Simulation summary

Q: What does DFT-r2SCAN give for a neutral ruthenium antisite on the aluminum site (Ru_Al) in cubic AlCoRu [F4̄3m, no. 216] (calculated in a cell of 24 atoms)?
A: The average outward displacement of the defect's nearest neighbors is -0.054 angstrom and the maximum host-atom displacement Δr_max is 0.065 angstrom.

Task: estimate the PBEsol+DMFT result for tetragonal SnRu₂Mg₂ [P4/mbm, no. 127].
Answer: largest long-lived d-shell local moment in the paramagnetic state 0.209 μB, largest equal-time local magnetic moment of any d shell 1.413 μB and m*/m_band 1.282

Q: What does HISS give for the (110) surface plane of monoclinic K₃BAs₂ [C2/c, no. 15] (d_slab = 12.6 Å)?
A: The CBM depth below vacuum is 1.39 eV.

Q: What does DFT-r2SCAN give for the (010) surface of Sc3Hf2ZrN6 [C2/m] (14.3 Å film)?
A: The nearest-neighbor distance averaged over all atoms is 2.188 angstrom, the slab thickness between the outermost nuclei is 12.60 angstrom and the minimum interatomic distance is 2.118 angstrom.

Task: estimate the DFT-HSE06 result for MnFe2Ga3 [Cmmm].
Answer: density of electronic states g(E) within roughly 0.4 eV on either side of the Fermi level 0.266 states/eV per atom and largest on-site spin moment 3.849 μB

Q: What does DFT-PBEsol give for an oxygen-for-chlorine substitution (O_Cl) in rhombohedral Ba₂NCl [R3̄m, no. 166] (with 25% oxygen)?
A: The cell spin magnetic moment is 1 μB and the largest on-site spin moment is 0.340 μB.

Q: What does DFT-r2SCAN give for a tantalum-for-zinc substitution (Ta_Zn) in stannite ZnCu₂GeSe₄ (1/4 substitution)?
A: The a-axis lattice constant is 5.665 angstrom, the c is 11.15 angstrom, the average distance from the impurity site to the 4 nearest atoms is 2.426 angstrom and the per-atom volume change ΔV/V0 is 2.685 %.

Q: What does DFT-HSE06 give for the (112̄0) surface plane of hexagonal IrB₃ [P6̄m2, no. 187] (d_slab = 7.3 Å)?
A: The WF is 5.55 eV.

Task: estimate the OFR2 result for a neutral carbon-site vacancy (V_C) (site 5 of 5) in orthorhombic Si₈C₇Ge [Pmm2, no. 25] (64-atom host supercell, chemical potentials taken from the elemental phases) (remark: doubtful: it includes the strain energy of another functional's geometry).
Answer: defect formation enthalpy ΔHf 3.84 eV

Q: What does DFT-PBEsol give for a neutral tin interstitial (Snᵢ) in triclinic SnK₂Se₃ [P1̄, no. 2] (36-atom host supercell, chemical potentials taken from the elemental phases)?
A: The defect formation enthalpy ΔHf is 0.70 eV.

Q: What does DFT-r2SCAN give for tetragonal Cd₇S₅Se₂ [I4̄m2, no. 119]?
A: The a-axis lattice constant is 4.210 angstrom and the c is 41.60 angstrom.

Task: estimate the DFT-PBEsol result for a tantalum-for-tungsten substitution (Ta_W) (site 1 of 2) in rhombohedral WCa₃O₆ [R3̄, no. 148] (1/4 substitution).
Answer: substitution energy 0.24 eV